Computed values

HSE gives Cs2Ca3(SO4)4 in P21/c a calculated least direct gap of 7.21 eV and a calculated band gap with spin-orbit coupling of 7.21 eV.

HSE gives trigonal BaMg2FeH8 in P-3m1, no. 164 a calculated least direct gap of 3.64 eV and a calculated band gap with spin-orbit coupling of 3.52 eV.

HSE predicts that La3Mg2RuO9 in P21/c has a calculated least direct gap of 2.61 eV.

HSE predicts that cubic LiMgRhH6 in P-43m, no. 215 has a calculated least direct gap of 4.44 eV and a calculated band gap with spin-orbit coupling of 3.85 eV.

HSE predicts that monoclinic MgFeO(PO4) in Cc, no. 9 has a calculated least direct gap of 3.57 eV.

HSE gives monoclinic C4H12F10N2Th2 in P21/c, no. 14 a calculated least direct gap of 9.06 eV, a calculated band gap with spin-orbit coupling of 9.02 eV and a calculated least direct gap with spin-orbit coupling of 9.02 eV.

HSE predicts that orthorhombic LiTi2N3 in Immm, no. 71 has a calculated least direct gap of 1.78 eV and a calculated band gap with spin-orbit coupling of 1.00 eV.

HSE gives TiVSe3 in R-3 a calculated least direct gap of 1.02 eV.